First-principles data

Sc2GaAlO6 (scandium gallium aluminum oxide) (No. 8), neutral point defect V_O (next to 2 Al and 1 Sc), relative to the pure elements, supercell of 30 atoms
functional: PBEsol
formation enthalpy: 5.74 eV